First-principles data

At the r2SCAN-D4//ωB97X-D3(BJ) level, the gas-phase dissociation CCl3O → CCl3 + O (parent molecule: trichloromethoxy radical) (remark: not checked against measurements) shows a BDE(0 K) of 3.77 eV.
According to CCSD(T)//ωB97X-D3(BJ), the vapor-phase elimination of atomic H from SnH(NH2)2 to give Sn(NH2)2 (remark: not checked against measurements) has a BDE(0 K) of 1.01 eV.
At the ωB97M-V//ωB97X-D3(BJ) level, TaCl5(C2H4)(g) dissociating to TaCl5(g) and C2H4(g) (remark: not checked against measurements) shows a BDE(0 K) of 0.32 eV.
According to ωB97M-V//ωB97X-D3(BJ), the gas-phase dissociation Co(C2Me2)(CO)(NO) → Co(CO)(NO) + MeC≡CMe (C2Me2: 2-butyne) (remark: not checked against measurements; spin-contaminated) has a BDE(0 K) of 1.53 eV.
According to ωB97M-V//ωB97X-D3(BJ), the gas-phase dissociation Ag(OH) → Ag + OH (remark: not checked against measurements) has a BDE(0 K) of 2.45 eV.
At the ωB97M-V//ωB97X-D3(BJ) level, the vapor-phase elimination of atomic I from GeBrI3 to give GeBrI2 (remark: not checked against measurements) shows a BDE(0 K) of 2.23 eV.
According to r2SCAN-D4//ωB97X-D3(BJ), the vapor-phase elimination of atomic Br from TiBr4 to give TiBr3 (remark: not checked against measurements) has a BDE(0 K) of 3.52 eV.
According to CCSD(T)//ωB97X-D3(BJ), the vapor-phase elimination of atomic H from VH4 to give VH3 (remark: not checked against measurements) has a BDE(0 K) of 1.79 eV.
At the r2SCAN-D4//ωB97X-D3(BJ) level, the gas-phase dissociation GeH2Br2 → GeH2Br + Br (remark: not checked against measurements) shows a BDE(0 K) of 3.41 eV.
At the ωB97M-V//ωB97X-D3(BJ) level, the gas-phase dissociation SnMe(SiH3) → Sn(SiH3) + CH3 (remark: not checked against measurements) shows a BDE(0 K) of 2.28 eV.
According to ωB97M-V//ωB97X-D3(BJ), the vapor-phase elimination of atomic H from YH3 to give YH2 (remark: not checked against measurements) has a BDE(0 K) of 3.12 eV.
According to B2GP-PLYP-D3(BJ)//ωB97X-D3(BJ), the gas-phase dissociation Ru(iPrCp) → Ru + iPrCp (remark: not checked against measurements; an atom's spin-orbit lowering may be too small) has a BDE(0 K) of 3.46 eV.
According to r2SCAN-D4//ωB97X-D3(BJ), the vapor-phase elimination of atomic Cl from GeH2FCl to give GeH2F (remark: not checked against measurements) has a BDE(0 K) of 4.15 eV.
At the r2SCAN-D4//ωB97X-D3(BJ) level, RuCl(OH)(g) dissociating to RuCl(g) and OH(g) (remark: not checked against measurements) shows a BDE(0 K) of 3.97 eV.
At the ωB97M-V//ωB97X-D3(BJ) level, the gas-phase dissociation Hf(OMe)4(NHMe2) → Hf(OMe)3(NHMe2) + OCH3 (remark: not checked against measurements) shows a BDE(0 K) of 5.16 eV.
According to r2SCAN-D4//ωB97X-D3(BJ), the gas-phase dissociation Ta(NEt2)3 → Ta(NEt2)2 + NEt2 (remark: not checked against measurements) has a BDE(0 K) of 3.40 eV.
At the PBE0-D3(BJ)//ωB97X-D3(BJ) level, the vapor-phase elimination of atomic F from SiF(NCO) to give Si(NCO) (remark: not checked against measurements) shows a BDE(0 K) of 6.11 eV.
According to ωB97M-V//ωB97X-D3(BJ), SiF(OSiH3)(g) dissociating to SiF(g) and SiH3O(g) (remark: not checked against measurements) has a BDE(0 K) of 5.71 eV.
According to CCSD(T)//ωB97X-D3(BJ), the dissociation of gaseous AlBr into Al and Br atoms (remark: not checked against measurements) has a BDE(0 K) of 4.46 eV.
At the r2SCAN-D4//ωB97X-D3(BJ) level, SiF3(NCO)(g) dissociating to SiF3(g) and NCO(g) (remark: not checked against measurements) shows a BDE(0 K) of 5.27 eV.
According to CCSD(T)//ωB97X-D3(BJ), the gas-phase dissociation BMeBr2 → BBr2 + CH3 (remark: not checked against measurements) has a BDE(0 K) of 4.43 eV.
According to B2GP-PLYP-D3(BJ)//ωB97X-D3(BJ), the gas-phase dissociation iPr-fmd → (CH3)2CHNCH + NiPr (parent molecule: the neutral radical of the N,N'-diisopropylformamidinato ligand) (remark: not checked against measurements) has a BDE(0 K) of 3.49 eV.
At the r2SCAN-D4//ωB97X-D3(BJ) level, the gas-phase dissociation ScOBr → ScBr + O (remark: not checked against measurements; a ground state's spin is unsure) shows a BDE(0 K) of 7.24 eV.
At the r2SCAN-D4//ωB97X-D3(BJ) level, the vapor-phase elimination of atomic Cl from RhOCl to give RhO (remark: not checked against measurements) shows a BDE(0 K) of 3.48 eV.